[transition-state theory on r²SCAN+rVV10 (no better than guessing on published processes)] uncovered NiAl(110) compared with amorphous SiO2 having an OH density of 4.1 nm⁻², initial uptake of MoCl5 after the inhibitor aniline (100 Pa; a layer with a one-molecule gap in each cell wherever it stays), 10 Pa precursor partial pressure (remark: this method missed its lab check on sticking probabilities; first steps on ideal surfaces, not a film's selectivity; one patch of a glass that a learned potential made; the slab has a lower form; this approach missed its lab check on selectivity): log10 of the uptake rate on NiAl(110) over that on SiO2 (250 °C) = 1.0, log10 of the uptake rate on NiAl(110) over that on SiO2 (400 °C) = 1.8, log10 of the uptake rate on NiAl(110) over that on SiO2 (550 °C) = 2.2